First-principles data

orthorhombic Cs2LiGaAs2 [#72] by optB86b-vdW => density 4.73 g/cm³, energy above competing phases -41 meV/atom
monoclinic ScTi2O5 [#9] by r2SCAN+U => density 4.07 g/cm³, energy above competing phases 18 meV/atom
monoclinic Hf4Nb2Pt6In4SnSb [#5] by DFT-r2SCAN => density 13.50 g/cm³, energy above competing phases 178 meV/atom, cohesive energy 5.57 eV/atom, states at Fermi level 0.54 per eV per atom
orthorhombic Al3AsS3 [#36] by DFT-r2SCAN => density 2.66 g/cm³, energy above competing phases 20 meV/atom, cohesive energy 4.26 eV/atom
monoclinic Cs6Ga4W3Mo3Te14 [#8] by r2SCAN+rVV10 => density 5.89 g/cm³, cohesive energy 3.82 eV/atom, states at Fermi level 0.092 per eV per atom
GaB31N32 [P-43m] by DFT-r2SCAN => density 3.67 g/cm³, energy above competing phases 108 meV/atom, cohesive energy 6.69 eV/atom
ZrRuTe [F-43m] by r2SCAN+rVV10 => density 8.61 g/cm³, cohesive energy 5.89 eV/atom
monoclinic NaTiS4 [#15] by DFT-r2SCAN => density 2.26 g/cm³, energy above competing phases 117 meV/atom, cohesive energy 3.94 eV/atom
orthorhombic sodium bismuth sulfide (NaBiS2) [#43] by DFT-r2SCAN => density 5.10 g/cm³, energy above competing phases 17 meV/atom, cohesive energy 3.18 eV/atom
tetragonal Nb4PS4 [#140] by DFT-r2SCAN => density 3.51 g/cm³, cohesive energy 5.61 eV/atom, states at Fermi level 0.193 per eV per atom
tetragonal Hf2N2Te [#131] by DFT-r2SCAN => density 8.89 g/cm³, energy above competing phases 30 meV/atom, cohesive energy 6.54 eV/atom
Mg2HfZr4TiN8 [C2/m] by DFT-r2SCAN => density 6.92 g/cm³, energy above competing phases 23 meV/atom, cohesive energy 6.51 eV/atom, states at Fermi level 0.18 per eV per atom
tetragonal Hf2Pt3In2 [#139] by DFT-r2SCAN => density 14.25 g/cm³, energy above competing phases 165 meV/atom, cohesive energy 5.73 eV/atom, states at Fermi level 0.51 per eV per atom
hexagonal lutetium oxyselenide (Lu2O2Se) [#194] by r2SCAN+rVV10 => density 9.55 g/cm³, energy above competing phases -86 meV/atom, cohesive energy 6.92 eV/atom
tetragonal sodium aluminate (NaAlO2) [#122] by DFT-r2SCAN => density 2.81 g/cm³, energy above competing phases 13 meV/atom; vs lab value: NaAlO2 (β, Pna21): density 2.74 g/cm³
orthorhombic WMnIr2 [#51] by DFT-r2SCAN => density 18.03 g/cm³, energy above competing phases 50 meV/atom, cohesive energy 6.70 eV/atom, states at Fermi level 0.70 per eV per atom
trigonal ZnB4N4 [#157] by DFT-r2SCAN => density 2.45 g/cm³, energy above competing phases 122 meV/atom, cohesive energy 6.15 eV/atom
orthorhombic CsYMgSe3 [#63] by r2SCAN+rVV10 => density 4.32 g/cm³, energy above competing phases 9 meV/atom, cohesive energy 4.35 eV/atom
cubic CoAsTe [#198] by DFT-r2SCAN => density 8.11 g/cm³, energy above competing phases 33 meV/atom, cohesive energy 3.47 eV/atom
monoclinic ZnBeSi2N4 [#4] by DFT-r2SCAN => density 4.15 g/cm³, cohesive energy 5.36 eV/atom
monoclinic InNbMoO7 [#11] by r2SCAN+rVV10 => density 5.16 g/cm³, energy above competing phases 121 meV/atom, cohesive energy 5.79 eV/atom
trigonal Cu2NiCoTe8 [#164] by r2SCAN+rVV10 => density 7.71 g/cm³, cohesive energy 3.26 eV/atom, states at Fermi level 0.657 per eV per atom
tetragonal niobium monoselenide (NbSe) [#109] by r2SCAN+rVV10 => density 8.06 g/cm³, cohesive energy 5.45 eV/atom, states at Fermi level 0.634 per eV per atom
triclinic Co4(TeO6)(TeO3)2 [#2] by r2SCAN+U+rVV10 => density 5.73 g/cm³, energy above competing phases 125 meV/atom
monoclinic NbSe3Br [#12] by r2SCAN+rVV10 => density 5.07 g/cm³, energy above competing phases 40 meV/atom, cohesive energy 4.01 eV/atom
monoclinic NaSn2Sb2 [#12] by DFT-r2SCAN => density 5.38 g/cm³, energy above competing phases 10 meV/atom, cohesive energy 2.74 eV/atom, states at Fermi level 0.28 per eV per atom
rhombohedral Ca2YbCd2As2Se2 [#166] by DFT-r2SCAN => density 5.81 g/cm³, energy above competing phases 23 meV/atom, cohesive energy 3.54 eV/atom
orthorhombic La4O4SeS2 [#38] by DFT-r2SCAN => density 5.60 g/cm³, energy above competing phases 2 meV/atom, cohesive energy 6.37 eV/atom
Ga(OH)2Cl [C2/m] by DFT-r2SCAN => density 3.23 g/cm³, energy above competing phases 25 meV/atom, cohesive energy 3.81 eV/atom
tetragonal Ca5Pt3 [#140] by DFT-r2SCAN => density 6.46 g/cm³, energy above competing phases 7 meV/atom, cohesive energy 4.30 eV/atom, states at Fermi level 0.40 per eV per atom
triclinic Cs2S6O19 [#2] by r2SCAN+rVV10 => density 2.98 g/cm³, energy above competing phases 15 meV/atom, cohesive energy 4.21 eV/atom
Sc5GeTa18S36 [P321] by r2SCAN+rVV10 => density 6.99 g/cm³, energy above competing phases 8 meV/atom, cohesive energy 6.25 eV/atom, states at Fermi level 0.09 per eV per atom